Calculated properties

formula  symmetry  theory  result
HfAuSi  C2/m  r²SCAN  unscreened plasma energy of the conduction electrons 3.65 eV; smallest eigenvalue of the unscreened plasma frequency tensor 3.14 eV; lowest bulk plasmon energy 16.52 eV; solar absorptance of an opaque sample 47 %; visible transmittance T$_{vis}$ at a film thickness of 10 nm 21 %; width of the hyperbolic frequency range 0.00 eV
Sb3As  Pmm2  r2SCAN+rVV10  unscreened plasma energy of the conduction electrons 2.84 eV; smallest eigenvalue of the unscreened plasma frequency tensor 1.76 eV; lowest bulk plasmon energy 16.31 eV; localised surface plasmon Q factor (−ε$_{1}$/ε$_{2}$) for 633 nm light 0.08; solar absorptance of an opaque sample 29 %; visible transmittance T$_{vis}$ at a film thickness of 10 nm 10 %
Ca$_{2}$PdN  Cmcm  r²SCAN  unscreened plasma energy of the conduction electrons 2.83 eV; smallest eigenvalue of the unscreened plasma frequency tensor 0.88 eV; lowest bulk plasmon energy 10.14 eV; solar absorptance of an opaque sample 62 %; visible transmittance T$_{vis}$ at a film thickness of 10 nm 42 %; width of the hyperbolic frequency range 0.44 eV
Mg$_{3}$In$_{2}$Al  Cmmm  r²SCAN  unscreened plasma energy of the conduction electrons 9.04 eV; smallest eigenvalue of the unscreened plasma frequency tensor 8.76 eV; lowest bulk plasmon energy 12.01 eV; localised surface plasmon Q factor (−ε$_{1}$/ε$_{2}$) for 633 nm light 0.91; solar absorptance of an opaque sample 17 %; visible transmittance T$_{vis}$ at a film thickness of 10 nm 11 %
PdZn$_{2}$  C2/c  r²SCAN  unscreened plasma energy of the conduction electrons 6.55 eV; smallest eigenvalue of the unscreened plasma frequency tensor 5.09 eV; lowest bulk plasmon energy 11.68 eV; localised surface plasmon Q factor (−ε$_{1}$/ε$_{2}$) for 633 nm light 0.47; solar absorptance of an opaque sample 33 %; visible transmittance T$_{vis}$ at a film thickness of 10 nm 26 %
Hf$_{3}$Zr$_{3}$NiSn$_{2}$  P-62m  r²SCAN  unscreened plasma energy of the conduction electrons 3.74 eV; smallest eigenvalue of the unscreened plasma frequency tensor 1.99 eV; lowest bulk plasmon energy 16.67 eV; solar absorptance of an opaque sample 47 %; visible transmittance T$_{vis}$ at a film thickness of 10 nm 28 %; width of the hyperbolic frequency range 0.00 eV
AgZnIn  P3m1  r²SCAN  unscreened plasma energy of the conduction electrons 9.17 eV; smallest eigenvalue of the unscreened plasma frequency tensor 7.95 eV; lowest bulk plasmon energy 10.47 eV; localised surface plasmon Q factor (−ε$_{1}$/ε$_{2}$) for 633 nm light 1.3; solar absorptance of an opaque sample 14 %; visible transmittance T$_{vis}$ at a film thickness of 10 nm 19 %
Ca$_{2}$Rh$_{2}$As  C2/c  r²SCAN  unscreened plasma energy of the conduction electrons 2.25 eV; smallest eigenvalue of the unscreened plasma frequency tensor 1.41 eV; lowest bulk plasmon energy 11.19 eV; localised surface plasmon Q factor (−ε$_{1}$/ε$_{2}$) for 633 nm light 0.05; solar absorptance of an opaque sample 49 %; visible transmittance T$_{vis}$ at a film thickness of 10 nm 32 %
Ni$_{2}$PdSe$_{4}$  Fd-3m  r²SCAN  unscreened plasma energy of the conduction electrons 3.36 eV; lowest bulk plasmon energy 4.49 eV; transparency bandwidth above the plasmon resonance 0.00 eV; localised surface plasmon Q factor (−ε$_{1}$/ε$_{2}$) for 633 nm light 0.32; solar absorptance of an opaque sample 41 %; visible transmittance T$_{vis}$ at a film thickness of 10 nm 31 %
Sc$_{4}$SiTe$_{2}$Se  P2/m  r²SCAN  unscreened plasma energy of the conduction electrons 3.36 eV; smallest eigenvalue of the unscreened plasma frequency tensor 2.50 eV; lowest bulk plasmon energy 16.82 eV; solar absorptance of an opaque sample 60 %; visible transmittance T$_{vis}$ at a film thickness of 10 nm 42 %; width of the hyperbolic frequency range 0.20 eV
YHf$_{2}$Ga$_{9}$  P4/mmm  r²SCAN  unscreened plasma energy of the conduction electrons 6.05 eV; smallest eigenvalue of the unscreened plasma frequency tensor 5.99 eV; lowest bulk plasmon energy 14.58 eV; localised surface plasmon Q factor (−ε$_{1}$/ε$_{2}$) for 633 nm light 0.23; solar absorptance of an opaque sample 29 %; visible transmittance T$_{vis}$ at a film thickness of 10 nm 17 %
CaSc$_{2}$In$_{9}$  P4/mmm  r²SCAN  unscreened plasma energy of the conduction electrons 5.63 eV; lowest bulk plasmon energy 11.95 eV; localised surface plasmon Q factor (−ε$_{1}$/ε$_{2}$) for 633 nm light 0.82; solar absorptance of an opaque sample 27 %; visible transmittance T$_{vis}$ at a film thickness of 10 nm 19 %; width of the hyperbolic frequency range 0.00 eV
Sc$_{2}$MgPd$_{3}$  P-3m1  r²SCAN  unscreened plasma energy of the conduction electrons 5.19 eV; lowest bulk plasmon energy 11.11 eV; localised surface plasmon Q factor (−ε$_{1}$/ε$_{2}$) for 633 nm light 0.96; solar absorptance of an opaque sample 32 %; visible transmittance T$_{vis}$ at a film thickness of 10 nm 53 %; width of the hyperbolic frequency range 0.00 eV
Mg$_{3}$Rh$_{4}$Sn$_{4}$  Immm  r²SCAN  unscreened plasma energy of the conduction electrons 3.60 eV; smallest eigenvalue of the unscreened plasma frequency tensor 3.21 eV; lowest bulk plasmon energy 15.68 eV; localised surface plasmon Q factor (−ε$_{1}$/ε$_{2}$) for 633 nm light 0.05; solar absorptance of an opaque sample 42 %; visible transmittance T$_{vis}$ at a film thickness of 10 nm 28 %
Sr$_{2}$Cu$_{3}$AuSb$_{4}$  P-4m2  r²SCAN  unscreened plasma energy of the conduction electrons 4.46 eV; smallest eigenvalue of the unscreened plasma frequency tensor 2.55 eV; lowest bulk plasmon energy 13.20 eV; solar absorptance of an opaque sample 48 %; visible transmittance T$_{vis}$ at a film thickness of 10 nm 29 %; width of the hyperbolic frequency range 0.37 eV
Nb$_{14}$WGa  P4/mmm  r²SCAN  unscreened plasma energy of the conduction electrons 5.50 eV; lowest bulk plasmon energy 11.74 eV; localised surface plasmon Q factor (−ε$_{1}$/ε$_{2}$) for 633 nm light 0.48; solar absorptance of an opaque sample 32 %; visible transmittance T$_{vis}$ at a film thickness of 10 nm 21 %; width of the hyperbolic frequency range 0.00 eV
HoCu2Si2  I4/mmm  r²SCAN  unscreened plasma energy of the conduction electrons 5.06 eV; smallest eigenvalue of the unscreened plasma frequency tensor 5.01 eV; lowest bulk plasmon energy 17.00 eV; localised surface plasmon Q factor (−ε$_{1}$/ε$_{2}$) for 633 nm light 0.01; solar absorptance of an opaque sample 46 %; visible transmittance T$_{vis}$ at a film thickness of 10 nm 29 %
ScMgZnAl  Pmmm  r²SCAN  unscreened plasma energy of the conduction electrons 5.48 eV; smallest eigenvalue of the unscreened plasma frequency tensor 4.32 eV; lowest bulk plasmon energy 13.63 eV; localised surface plasmon Q factor (−ε$_{1}$/ε$_{2}$) for 633 nm light 0.05; solar absorptance of an opaque sample 39 %; visible transmittance T$_{vis}$ at a film thickness of 10 nm 23 %
CaMg$_{2}$Pd$_{9}$  P4/mmm  r²SCAN  unscreened plasma energy of the conduction electrons 4.81 eV; smallest eigenvalue of the unscreened plasma frequency tensor 4.34 eV; lowest bulk plasmon energy 8.04 eV; localised surface plasmon Q factor (−ε$_{1}$/ε$_{2}$) for 633 nm light 0.20; solar absorptance of an opaque sample 36 %; visible transmittance T$_{vis}$ at a film thickness of 10 nm 27 %
CeTcSi  Pnma  r²SCAN  unscreened plasma energy of the conduction electrons 2.34 eV; smallest eigenvalue of the unscreened plasma frequency tensor 1.64 eV; lowest bulk plasmon energy 16.16 eV; solar absorptance of an opaque sample 42 %; visible transmittance T$_{vis}$ at a film thickness of 10 nm 19 %; width of the hyperbolic frequency range 0.00 eV
inverse perovskite Dy$_{3}$InN  -  r²SCAN  unscreened plasma energy of the conduction electrons 3.30 eV; lowest bulk plasmon energy 0.74 eV; interband absorption edge 1.11 eV; transparency bandwidth above the plasmon resonance 0.36 eV; solar absorptance of an opaque sample 51 %; visible transmittance T$_{vis}$ at a film thickness of 10 nm 20 %
TiMnCoPt  F-43m  r²SCAN  unscreened plasma energy of the conduction electrons 3.65 eV; lowest bulk plasmon energy 13.43 eV; solar absorptance of an opaque sample 47 %; visible transmittance T$_{vis}$ at a film thickness of 10 nm 13 %; average imaginary part of the interband relative permittivity (800–2500 nm) 18
Zr2Ni2In  P4/mbm  r²SCAN  unscreened plasma energy of the conduction electrons 3.59 eV; smallest eigenvalue of the unscreened plasma frequency tensor 2.42 eV; lowest bulk plasmon energy 15.30 eV; solar absorptance of an opaque sample 43 %; visible transmittance T$_{vis}$ at a film thickness of 10 nm 20 %; width of the hyperbolic frequency range 0.00 eV
BaCa$_{2}$Pt$_{9}$  R-3m  r²SCAN  unscreened plasma energy of the conduction electrons 3.45 eV; smallest eigenvalue of the unscreened plasma frequency tensor 2.17 eV; localised surface plasmon Q factor (−ε$_{1}$/ε$_{2}$) for 633 nm light 0.26; solar absorptance of an opaque sample 37 %; visible transmittance T$_{vis}$ at a film thickness of 10 nm 20 %; width of the hyperbolic frequency range 0.00 eV
HfZrN  P3m1  r²SCAN  unscreened plasma energy of the conduction electrons 3.92 eV; smallest eigenvalue of the unscreened plasma frequency tensor 3.83 eV; lowest bulk plasmon energy 16.36 eV; solar absorptance of an opaque sample 51 %; visible transmittance T$_{vis}$ at a film thickness of 10 nm 30 %; width of the hyperbolic frequency range 0.00 eV
IrPd5  Cmmm  r²SCAN  unscreened plasma energy of the conduction electrons 5.46 eV; smallest eigenvalue of the unscreened plasma frequency tensor 4.92 eV; lowest bulk plasmon energy 7.93 eV; localised surface plasmon Q factor (−ε$_{1}$/ε$_{2}$) for 633 nm light 0.94; solar absorptance of an opaque sample 22 %; visible transmittance T$_{vis}$ at a film thickness of 10 nm 17 %
HfPdAgAl  F-43m  r²SCAN  unscreened plasma energy of the conduction electrons 4.28 eV; lowest bulk plasmon energy 13.51 eV; interband absorption edge 0.35 eV; localised surface plasmon Q factor (−ε$_{1}$/ε$_{2}$) for 633 nm light 0.27; solar absorptance of an opaque sample 48 %; visible transmittance T$_{vis}$ at a film thickness of 10 nm 40 %
La$_{5}$Zn  P4/mmm  r²SCAN  unscreened plasma energy of the conduction electrons 3.11 eV; smallest eigenvalue of the unscreened plasma frequency tensor 2.08 eV; lowest bulk plasmon energy 9.34 eV; localised surface plasmon Q factor (−ε$_{1}$/ε$_{2}$) for 633 nm light 0.38; solar absorptance of an opaque sample 35 %; visible transmittance T$_{vis}$ at a film thickness of 10 nm 21 %
NbWB$_{2}$  Pmc2$_{1}$  r²SCAN  unscreened plasma energy of the conduction electrons 5.80 eV; smallest eigenvalue of the unscreened plasma frequency tensor 5.46 eV; localised surface plasmon Q factor (−ε$_{1}$/ε$_{2}$) for 633 nm light 0.04; solar absorptance of an opaque sample 38 %; visible transmittance T$_{vis}$ at a film thickness of 10 nm 25 %; width of the hyperbolic frequency range 0.00 eV
Ni2HfGe  P63/mmc  r²SCAN  unscreened plasma energy of the conduction electrons 3.86 eV; smallest eigenvalue of the unscreened plasma frequency tensor 2.30 eV; lowest bulk plasmon energy 15.63 eV; solar absorptance of an opaque sample 50 %; visible transmittance T$_{vis}$ at a film thickness of 10 nm 29 %; width of the hyperbolic frequency range 0.11 eV
La$_{3}$Ni$_{4}$  Immm  r²SCAN  unscreened plasma energy of the conduction electrons 3.31 eV; smallest eigenvalue of the unscreened plasma frequency tensor 2.46 eV; lowest bulk plasmon energy 10.18 eV; localised surface plasmon Q factor (−ε$_{1}$/ε$_{2}$) for 633 nm light 0.17; solar absorptance of an opaque sample 40 %; visible transmittance T$_{vis}$ at a film thickness of 10 nm 20 %
antiperovskite La$_{3}$AlC  -  r²SCAN  unscreened plasma energy of the conduction electrons 2.29 eV; lowest bulk plasmon energy 7.35 eV; localised surface plasmon Q factor (−ε$_{1}$/ε$_{2}$) for 633 nm light 0.21; solar absorptance of an opaque sample 48 %; visible transmittance T$_{vis}$ at a film thickness of 10 nm 31 %; average imaginary part of the interband relative permittivity (800–2500 nm) 24